First-principles data

| Crystal | Space group | System | Functional | Remark | Result |
|---|---|---|---|---|---|
| Al₅N₂PSb₂ | Imm2, orthorhombic | - | hybrid DFT (HSE06) | - | computed band gap 0.00 eV |
| cubic double perovskite Cs₂KInCl₆ | - | mercury incorporated on the indium sublattice, 1 out of 4 | DFT (PBEsol) | - | substitutional energy 3.71 eV |
| Cd2Hg2ZnTe5 | I-4m2 | (100) surface, 6.8 Å film | hybrid DFT (HSE06) | - | computed lowest direct band-gap energy E_dir 1.637 eV |
| ZrTi5Pt4Ni2 | Pm | - | MACE-MPA-0 (machine-learned potential) | - | ΘD (elastic) 248.0 K |
| Cs₂TlVSe₄ (100) | I4̄2m, tetragonal | 12.7 Å slab | hybrid DFT (HSE06) | - | computed lowest direct band-gap energy E_dir 2.228 eV |
| Yb3Ag2HgGe3 | Amm2 | - | MACE-MPA-0 (machine-learned potential) | - | cell volume per atom 22.0 Å^3/atom |
| L12 TiPd3 | Pm-3m | V substituting for Ti, 1 in 8 | hybrid DFT (HSE06) | doubtful | density of states within about 0.4 eV of the Fermi energy 0.148 states/eV per atom; total spin moment ms of the cell 1.998 μB |
| YLuSc₂O₆ | R3, rhombohedral | - | hybrid DFT (HSE06) | - | unit-cell parameter a 5.520 Å; lattice parameter c 14.41 Å |
| RbScTe₂ (112̄0) | R3̄m, rhombohedral | 8.5 Å slab | r2SCAN+D3(BJ)-ATM | - | E_vac − E_VBM 4.50 eV |
| ordered CaSnAs₀.₅P₀.₅ | - | (110) thin film, about 12 Å thick, with barium in place of the outermost calcium | DFT (PBEsol) | - | avg. NN distance rNN 2.639 Å; geometric thickness (center to center of the outermost atoms) 9.642 Å; nearest-neighbor distance between a substituted site and the rest of the film 2.978 Å |
| Hf₃Si | Pm3̄m, cubic | - | hybrid DFT (HSE06) | doubtful: it includes the strain energy of another functional's geometry | ΔHf -0.25 eV/atom |
| WFeIr₂ | P4/mmm, tetragonal | neutral iron vacancy defect, calculated in a cell of 32 atoms | DFT (r2SCAN) | - | density of states within about 0.4 eV of the Fermi energy 0.651 states/eV per atom; electron spin polarization in an energy window around EF -5.49 %; total spin moment ms of the cell 12.1 μB; highest spin magnetic moment among all atomic sites 2.458 μB |
| Ti₂CN | P3m1, trigonal | molybdenum incorporated on the titanium sublattice (site 1 of 6), 1 out of 24 | HSEsol | - | density of states within about 0.4 eV of the Fermi energy 0.237 states/eV per atom |
| LaFAt2 | R3m | - | rVV10 | - | ΔHf -2.47 eV/atom |
| HgGa2Po4 | I-42m | (101) surface, 11.0 Å film | DFT (r2SCAN) | - | avg. NN distance rNN 2.707 Å; separation of the film's two opposite outermost atomic planes 10.17 Å; min. internuclear distance 2.614 Å |
| Hf₃Se₂ | I4/mmm, tetragonal | ultrathin sheet, 2L | MS0 | doubtful | work function Φ 3.89 eV |